Computed values

Within r2SCAN meta-GGA, Ga6CuLa [P4/mmm] is found to have an elastic constant C11 of 123 GPa, an elastic constant C12 of 62.7 GPa, an elastic constant C13 of 53.4 GPa, an elastic constant C33 of 170 GPa, an elastic constant C44 of 54.3 GPa and an elastic constant C66 of 44.6 GPa.

Within r2SCAN+rVV10, Bi5MnLa3 [P63/mcm] is found to have a Bader partial charge averaged over La sites of 1.42 e, a Bader partial charge averaged over Mn sites of 0.67 e and a Bader partial charge averaged over Bi sites of -0.98 e.

Within r2SCAN meta-GGA, fluorite-type ScH2 [Fm-3m] is found to have a bare conduction-electron plasma energy Ep of 4.84 eV, a lowest-energy plasmon of 1.39 eV, an interband transition threshold of 1.47 eV, a width Δ(ħω) of the transparency band above the plasmon of 0.08 eV, an opaque-surface solar absorptance α_sol of 53 % and a visible light transmission (VLT) through a 10 nm film of 42 %.

Au6CuMn [C2/m] was studied in r2SCAN meta-GGA, where its magnitude of CQ(Cu) equals 2.17 MHz and its Cu NQR frequency ν_NQR (highest line) equals 1.10 MHz.

Within r2SCAN meta-GGA, AlGa2Hf [I4/mmm] is found to have an EFG Vzz (Hf) of -6.77 ×10²¹ V/m², an EFG asymmetry parameter η at the Hf site of 0.00, a magnitude of CQ(Hf) of 552 MHz, a Hf NQR frequency ν_NQR (highest line) of 118 MHz, an EFG Vzz (Ga) of -5.02 ×10²¹ V/m² and an EFG asymmetry parameter η at the Ga site of 0.00.

Pu2CrK3Se6 [C2/m] was studied in r2SCAN+rVV10 shifted to the HSE06 gap, where its refractive index extrapolated to infinite wavelength equals 2.51, its ion-clamped dielectric constant equals 6.28, its n at 589 nm equals 2.55, its birefringence Δn at long wavelengths equals 0.413, its optical anisotropy Δn (589 nm) equals 0.512 and its direct absorption edge (α = 1 μm⁻¹) equals 1.47 eV.

Within r2SCAN meta-GGA, SnCdGeAsP [P1] is found to have a bulk modulus of 58 GPa.

Within r2SCAN meta-GGA, OsCa3Na3O8 [R-3m] is found to have a formation energy from the elements of -2.18 eV per atom.